Computed values

* MgHfN$_2$ (space group I4$_1$/amd, no. 141): PBEsol (remark: without LO-TO splitting) highest phonon wavenumber at q = 0 (without LO–TO splitting) 566 cm-1
* ordered In$_{0.5}$Ga$_{0.5}$P (space group P3m1, no. 156), at 1.5 GPa: PBEsol+D3(BJ) V/N 22 A^3/atom
* Hf$_2$PdAg$_3$ (space group P4mm, no. 99): PBEsol bulk resistivity × MFP, c direction 72.28 10⁻¹⁶ Ω m²
* B$_3$Al$_2$P$_4$As (space group R3m, no. 160): PBEsol minimum optical phonon frequency ω$_{min}$ at the Γ point (imaginary modes negative) 49.33 cm-1
* Rb$_2$ZrClI$_5$ (space group I4mm, no. 107): PBEsol theoretical energy gap 1.5 eV
* CaZrSiGeO$_7$ (space group P1, no. 1): LDA V/N 13 A^3/atom
* ordered ZnS$_{0.8}$Te$_{0.2}$ (space group I$\bar{4}$m2, no. 119): vdW-DF3-opt2 (remark: doubtful: it includes the strain energy of another functional's geometry) formation enthalpy -0.8 eV atom⁻¹
* Fr$_2$LuInI$_6$ (space group Fm$\bar{3}$m, no. 225): HLE16 direction-averaged optical dielectric constant 3.208, long-wavelength refractive index n$_∞$ averaged over polarisation directions 1.791, optical anisotropy Δn (n$_e$ − n$_o$) 0.000